DFT results

Within r²SCAN+rVV10, cadmium-doped wurtzite ZnS (25% of cation sites) (stress-free, single Zn₃₆Cd₁₂S₄₈ special quasirandom structure, collective polarization reversal through the hexagonal-BN-like intermediate) is found to have a V/N_cation at the transition state of 41.12 Å3, a transition-state c/a ratio of 1.435 and a calculated band-gap energy (at the transition state) of 1.81 eV.
Sr-doped polar orthorhombic Hf₀.₅Zr₀.₅O₂ (Pca2₁) with Sr on 3.12% of cation sites and charge-compensating vacancies on 1.56% of O sites ((111) epitaxial film, biaxial strain of -2%, alloy modelled by one Zr₁₆Hf₁₅SrO₆₃ SQS, spatially uniform switching by oxygen transit through the metal planes, via Pbcm) was studied in r²SCAN+rVV10, where its V/N_cation at the transition state equals 32.53 Å3 and its calculated band-gap energy (at the transition state) equals 3.92 eV.